Calculated properties

| Compound | System | Functional | Remark | lg of the substrate-to-substrate uptake rate ratio, W(110) divided by Si3N4, T = 250 °C | lg of the substrate-to-substrate uptake rate ratio, W(110) divided by Si3N4, T = 400 °C | lg of the substrate-to-substrate uptake rate ratio, W(110) divided by Si3N4, T = 550 °C |
|---|---|---|---|---|---|---|
| bare W(110) versus amorphous Si3N4 with 4.3 NH2 and 4.3 NH per nm² | initial uptake of MoCl5 after the inhibitor bis(dimethylamino)dimethylsilane (100 Pa; a layer with a one-molecule gap in each cell wherever it stays), precursor partial pressure 10 Pa | transition-state theory on optB88-vdW//r²SCAN+rVV10 (no better than guessing on published processes) | r2SCAN+rVV10 missed its lab check on sticking probabilities; first steps on ideal surfaces, not a film's selectivity; one patch of a glass that a learned potential made; the slab has a lower form; this approach missed its lab check on selectivity; uptake on Si3N4 may be too high; uptake on W(110) may be too high | 0.0 | 0.0 | 0.4 |